Simulation summary

Formula	System	Functional	Remark	Result
CsCl-type NiAl(110) / one sheet of graphene / CsCl-type NiAl(110) junction	listed from the bottom up, matched at 8:18:8 surface cells, strained by up to 1.4%, close-packed rows parallel, taking the sheet's zigzag rows	rev-vdW-DF2	the same calculation in r2SCAN missed its lab check; an idealized interface; a lower structure may exist	work of adhesion (between the graphene and the upper NiAl) 0.35 J/m²
reaction Rh(C2H4)(Cp)* → Rh(C2H4)* + (Cp)* on Rh(211)	-	r2SCAN+rVV10//rev-vdW-DF2	this method puts whole depositions too far uphill; the slab's lower magnetic state isn't used	reaction energy (each species adsorbed separately) -0.62 eV
the reaction (Cp)* → cyclo[CCHCHCHCH]* + H* on Co(0001)	-	rev-vdW-DF2	not checked against measurements	reaction energy (each species adsorbed separately) 0.62 eV
a free-standing (011) film of 8 cation layers cut from polar orthorhombic (Pca21) ZrO2	polar axis c, at -3% biaxial strain, bare, faces named by its polarization as cut	one-shot HSE06 on r2SCAN+rVV10 orbitals and geometries	not checked against measurements	energy of the equally strained crystal that it was cut from relative to the bulk monoclinic (P21/c) phase without strain 129.2 meV per cation